First-principles data

| Crystal | Case | Functional | Remark | Result |
|---|---|---|---|---|
| amorphous In-Ga-Zn oxide (In:Ga:Zn = 10:1:1) | O atom (bonded to 4 In; 3.31 Å from the defect) at interstitial H (charge -1; as a hydroxyl; nearest metals In at 2.4 Å, In at 2.5 Å, In at 2.7 Å, In at 2.9 Å and Ga at 3.2 Å) | HSE06 on r²SCAN geometries | such values missed their lab check; a learned potential made the glass; it may ionize in a larger cell; metals trap two of the electrons, and in HSE06 such forms are almost never as stable as charge +1; includes a lasting rearrangement of the glass | C_Q(¹⁷O) 4.28 MHz |
| indium zinc oxide (amorphous, 5 In per 1 Zn) | O atom (bonded to 4 In at 2.10 to 2.40 Å), defect-free, quenched sample 3 | LAK on r²SCAN geometries | such values missed their lab check; a learned potential made the glass | C_Q(¹⁷O) -2.31 MHz |
| amorphous 5:1:3 indium-gallium-zinc oxide | O atom (bonded to 2 In and 2 Zn at 1.90 to 2.18 Å), defect-free, quenched sample 6 | LAK on r²SCAN geometries | such values missed their lab check; a learned potential made the glass | C_Q(¹⁷O) 1.11 MHz |
| amorphous 1:3:6 indium-gallium-zinc oxide | O atom (bonded to 2 Ga and 1 Zn; 3.14 Å from the defect) at an O vacancy (charge 0; the missing O was bonded to 2 Ga and 1 Zn; nearest metals Ga at 1.5 Å, Ga at 1.6 Å, Zn at 2.4 Å, Ga at 3.3 Å and Zn at 3.5 Å) | LAK on r²SCAN geometries | such values missed their lab check; a learned potential made the glass | C_Q(¹⁷O) 4.17 MHz |
| gallium zinc oxide (amorphous, 1 Ga per 5 Zn) | O atom (bonded to 4 Zn; 3.03 Å from the defect) at an O vacancy (charge 0; the missing O was bonded to 1 Ga and 3 Zn; nearest metals Zn at 1.5 Å, Zn at 1.6 Å, Zn at 1.6 Å, Ga at 2.6 Å and Zn at 3.2 Å) | r2SCAN | such values missed their lab check; a learned potential made the glass | C_Q(¹⁷O) -1.46 MHz; EFG asymmetry parameter η 0.79 |
| indium gallium oxide (amorphous, 2 In per 1 Ga) | O atom (bonded to 3 In and 1 Ga; 2.49 Å from the defect) at an O vacancy (charge +2; the missing O was bonded to 2 In and 1 Ga; nearest metals Ga at 2.0 Å, In at 2.2 Å, In at 2.6 Å, In at 3.0 Å and Ga at 3.4 Å) | HSE06 on r²SCAN geometries | such values missed their lab check; a learned potential made the glass | C_Q(¹⁷O) 2.85 MHz |
| indium zinc oxide (amorphous, 1 In per 5 Zn) | O atom (bonded to 4 Zn at 1.92 to 1.98 Å), defect-free, quenched sample 6 | r²SCAN with semicore states | such values missed their lab check; a learned potential made the glass; the sign means little, as η is near 1 | C_Q(¹⁷O) -2.15 MHz |
| amorphous 1:4:1 indium-gallium-zinc oxide | O atom (bonded to 1 In and 2 Ga; 2.51 Å from the defect) at an O vacancy holding two H (charge +2; as one H on metal and a hydroxyl; the missing O was bonded to 2 Ga and 1 Zn; nearest metals Ga at 1.8 Å, Ga at 1.9 Å, Zn at 2.6 Å, Ga at 2.9 Å and Ga at 3.7 Å) | HSE06 on r²SCAN geometries | such values missed their lab check; a learned potential made the glass | C_Q(¹⁷O) 5.84 MHz |
| a-Ga2O3 | O atom (of a hydroxyl; neighbours Ga at 1.91 Å (which has 3 O), Ga at 2.00 Å (5 O); H at 0.963 Å; 0.96 Å from the defect) at interstitial H (charge -1; as a hydroxyl; nearest metals Ga at 2.5 Å, Ga at 2.6 Å, Ga at 3.1 Å, Ga at 3.1 Å and Ga at 3.2 Å) | HSE06 on r²SCAN geometries | such values missed their lab check; a learned potential made the glass; metals trap two of the electrons; includes a lasting rearrangement of the glass | C_Q(¹⁷O) -7.07 MHz; EFG asymmetry parameter η 0.46 |
| a-In2O3 | O atom (bonded to 3 In; 2.98 Å from the defect) at an O vacancy (charge +2; the missing O was bonded to 3 In; nearest metals In at 2.1 Å, In at 2.2 Å, In at 2.5 Å, In at 3.4 Å and In at 3.8 Å) | r2SCAN | such values missed their lab check; a learned potential made the glass | C_Q(¹⁷O) 5.56 MHz; EFG asymmetry parameter η 0.37 |
| amorphous In-Ga oxide (In:Ga = 3:1) | O atom (bonded to 2 In and 1 Ga; 3.25 Å from the defect) at interstitial H (charge -1; as a hydroxyl; nearest metals Ga at 2.3 Å, In at 2.4 Å, Ga at 2.6 Å, In at 2.6 Å and In at 3.4 Å) | LAK on r²SCAN geometries | such values missed their lab check; a learned potential made the glass; it may ionize in a larger cell; metals trap two of the electrons, and in HSE06 such forms are almost never as stable as charge +1 | C_Q(¹⁷O) 4.88 MHz |
| amorphous In-Ga oxide (In:Ga = 1:2) | O atom (bonded to 1 In and 2 Ga at 1.85 to 2.15 Å), defect-free, quenched sample 3 | LAK on r²SCAN geometries | such values missed their lab check; a learned potential made the glass | C_Q(¹⁷O) 5.79 MHz |
| amorphous In-Zn oxide (In:Zn = 2:1) | O atom (bonded to 1 In and 3 Zn; 2.69 Å from the defect) at an O vacancy with one H 3.7 Å away (charge -1; as H on metal; the missing O was bonded to 1 In and 2 Zn; the metals nearest to the vacant site are Zn at 1.7 Å, In at 1.8 Å, Zn at 1.8 Å, Zn at 3.0 Å and In at 3.4 Å) | LAK on r²SCAN geometries | such values missed their lab check; a learned potential made the glass; it may ionize in a larger cell; metals trap two of the electrons, and in HSE06 such forms are almost never as stable as charge +1 | C_Q(¹⁷O) 2.32 MHz |
| gallium zinc oxide (amorphous, 1 Ga per 1 Zn) | O atom (neighbours Ga at 1.85 Å (which has 4 O), Ga at 1.94 Å (4 O), Ga at 2.00 Å (5 O), Zn at 2.13 Å (4 O); 3.28 Å from the defect) at an O vacancy (charge +2; the missing O was bonded to 2 Ga and 1 Zn; nearest metals Ga at 2.7 Å, Ga at 3.2 Å, Ga at 3.3 Å, Zn at 3.4 Å and Ga at 3.5 Å) | LAK on r²SCAN geometries | such values missed their lab check; a learned potential made the glass; includes a lasting rearrangement of the glass; the sign means little, as η is near 1 | C_Q(¹⁷O) 1.99 MHz; EFG asymmetry parameter η 0.76 |
| amorphous In-Ga-Zn oxide (In:Ga:Zn = 2:2:1) | O atom (bonded to 3 In and 1 Ga; 3.31 Å from the defect) at interstitial H (charge -1; as a hydroxyl; nearest metals In at 2.6 Å, Ga at 2.7 Å, In at 2.8 Å, Ga at 2.8 Å and In at 2.8 Å) | HSE06 on r²SCAN geometries | such values missed their lab check; a learned potential made the glass; metals trap two of the electrons, and in HSE06 such forms are almost never as stable as charge +1; includes a lasting rearrangement of the glass | C_Q(¹⁷O) 2.61 MHz |
| amorphous 2:3:1 indium-gallium-zinc oxide | O atom (bonded to 3 Ga; 3.49 Å from the defect) at an O vacancy holding two H (charge 0; as two H on metals; the missing O was bonded to 1 In, 2 Ga and 1 Zn; nearest metals Ga at 2.0 Å, Ga at 2.2 Å, In at 2.3 Å, Zn at 2.8 Å and Ga at 3.4 Å) | HSE06 on r²SCAN geometries | such values missed their lab check; a learned potential made the glass | C_Q(¹⁷O) 4.90 MHz |